Q: What does r²SCAN give for monoclinic RuLa3Si3 (C2/m)?
A: The mean Bader charge on lanthanum atoms is 1.25 e, the mean Bader charge on ruthenium atoms is -1.11 e and the mean Bader charge on silicon atoms is -0.88 e.

Q: What does r2SCAN+U give for BaAcMnO4 (I4mm)?
A: The mean Bader charge on barium atoms is 1.52 e, the mean Bader charge on manganese atoms is 1.75 e, the mean Bader charge on actinium atoms is 2.23 e and the mean Bader charge on oxygen atoms is -1.38 e.

Task: estimate the r²SCAN result for tetragonal Ga3Rh2Mn (P4/mmm).
Answer: mean Bader charge on manganese atoms 0.29 e, mean Bader charge on rhodium atoms -0.69 e and mean Bader charge on gallium atoms 0.36 e

Q: What does r²SCAN give for Mg2Ni6C (P4/mmm)?
A: The mean Bader charge on magnesium atoms is 1.59 e, the mean Bader charge on nickel atoms is -0.35 e and the mean Bader charge on carbon atoms is -1.06 e.

Task: estimate the r²SCAN result for Cu2HfTeSeS (C2/m).
Answer: mean Bader charge on copper atoms 0.32 e, mean Bader charge on hafnium atoms 1.94 e, mean Bader charge on tellurium atoms -0.76 e, mean Bader charge on selenium atoms -0.92 e and mean Bader charge on sulfur atoms -0.90 e

Task: estimate the r2SCAN+rVV10 result for monoclinic Pa2InSe6 (C2/m).
Answer: mean Bader charge on indium atoms 1.18 e, mean Bader charge on protactinium atoms 2.11 e and mean Bader charge on selenium atoms -0.90 e

Q: What does r²SCAN give for monoclinic PtPd5 (C2/m)?
A: The mean Bader charge on palladium atoms is 0.04 e and the mean Bader charge on platinum atoms is -0.21 e.

Task: estimate the r²SCAN result for orthorhombic GaNiY2Ge5 (Amm2).
Answer: mean Bader charge on yttrium atoms 1.67 e, mean Bader charge on nickel atoms -0.69 e, mean Bader charge on gallium atoms 0.21 e and mean Bader charge on germanium atoms -0.57 e

Q: What does r2SCAN+rVV10 give for triclinic C2H6TeSBr4 (P-1)?
A: The mean Bader charge on carbon atoms is -0.16 e, the mean Bader charge on hydrogen atoms is 0.08 e, the mean Bader charge on tellurium atoms is 1.39 e, the mean Bader charge on sulfur atoms is 0.06 e and the mean Bader charge on bromine atoms is -0.41 e.

Task: estimate the r²SCAN result for trigonal CdMg2Cs3F9 (P-3m1).
Answer: mean Bader charge on cesium atoms 0.91 e, mean Bader charge on magnesium atoms 1.80 e, mean Bader charge on cadmium atoms 1.49 e and mean Bader charge on fluorine atoms -0.87 e

Task: estimate the r²SCAN result for orthorhombic Zn3Pd5 (Cmmm).
Answer: mean Bader charge on palladium atoms -0.31 e and mean Bader charge on zinc atoms 0.52 e

Task: estimate the r²SCAN result for AgPtF5 (C2/c).
Answer: mean Bader charge on silver atoms 0.96 e, mean Bader charge on platinum atoms 1.99 e and mean Bader charge on fluorine atoms -0.59 e

Task: estimate the r²SCAN result for BaAgMgF6 (C2/m).
Answer: mean Bader charge on silver atoms 1.26 e, mean Bader charge on barium atoms 1.74 e, mean Bader charge on magnesium atoms 1.79 e and mean Bader charge on fluorine atoms -0.80 e

Q: What does r2SCAN+rVV10 give for monoclinic PuLiBr6 (C2/m)?
A: The mean Bader charge on lithium atoms is 0.91 e, the mean Bader charge on plutonium atoms is 2.05 e and the mean Bader charge on bromine atoms is -0.49 e.

Q: What does r2SCAN+rVV10 give for V4SbTe8 (F-43m)?
A: The mean Bader charge on vanadium atoms is 1.14 e, the mean Bader charge on antimony atoms is 0.39 e and the mean Bader charge on tellurium atoms is -0.62 e.

Q: What does r²SCAN give for hexagonal SmCsO2 (P6_3/mmc)?
A: The mean Bader charge on cesium atoms is 0.78 e, the mean Bader charge on samarium atoms is 2.12 e and the mean Bader charge on oxygen atoms is -1.45 e.

Q: What does r2SCAN+rVV10 give for EuYbHg2Bi4 (I4mm)?
A: The mean Bader charge on europium atoms is 1.29 e, the mean Bader charge on ytterbium atoms is 1.38 e, the mean Bader charge on mercury atoms is -0.49 e and the mean Bader charge on bismuth atoms is -0.42 e.

Task: estimate the r2SCAN+rVV10 result for orthorhombic AlY3S (Pnma).
Answer: mean Bader charge on yttrium atoms 1.34 e, mean Bader charge on aluminum atoms -2.18 e and mean Bader charge on sulfur atoms -1.80 e

Q: What does r²SCAN give for tetragonal Tl2YEu (P4/mmm)?
A: The mean Bader charge on europium atoms is 1.18 e, the mean Bader charge on yttrium atoms is 1.51 e and the mean Bader charge on thallium atoms is -1.35 e.

Q: What does r²SCAN give for cubic AlCuIrTa (F-43m)?
A: The mean Bader charge on tantalum atoms is 1.40 e, the mean Bader charge on iridium atoms is -2.87 e, the mean Bader charge on copper atoms is -0.38 e and the mean Bader charge on aluminum atoms is 1.86 e.

Q: What does r²SCAN give for luberoite (Pt5Se4)?
A: The mean Bader charge on platinum atoms is 0.02 e and the mean Bader charge on selenium atoms is -0.03 e.

Task: estimate the r²SCAN result for monoclinic Zn3Au2Ti (C2/m).
Answer: mean Bader charge on titanium atoms 1.32 e, mean Bader charge on gold atoms -1.11 e and mean Bader charge on zinc atoms 0.30 e

Task: estimate the r2SCAN+rVV10 result for monoclinic C8H12N2O6 (P2_1/c).
Answer: mean Bader charge on carbon atoms 1.00 e, mean Bader charge on hydrogen atoms 0.16 e, mean Bader charge on oxygen atoms -1.21 e and mean Bader charge on nitrogen atoms -1.31 e

Q: What does r2SCAN+rVV10 give for triclinic C22H20CuN4O6 (P-1)?
A: The mean Bader charge on nitrogen atoms is -0.98 e, the mean Bader charge on hydrogen atoms is 0.08 e, the mean Bader charge on copper atoms is 1.15 e, the mean Bader charge on carbon atoms is 0.35 e and the mean Bader charge on oxygen atoms is -1.10 e.